First-principles data

| formula | space group | functional | energy relative to the C2/m structure [meV/atom] |
|---|---|---|---|
| tantalum pentoxide (Ta<sub>2</sub>O<sub>5</sub>) | #139 | LDA | 172.2 |